Computed values

We ran TASK on interstitial H near the interface of SiO2 on Si(001) (model 3) (8.3 Å into the Si from interface 1, bonded to 2 Si at charge +1, bonded to 1 Si at charge -1) (remark: one site in one model; the same calculation in HSE06 missed its lab check) and found that its thermodynamic transition level ε(+1/-1) relative to the Si valence band maximum is 0.61 eV.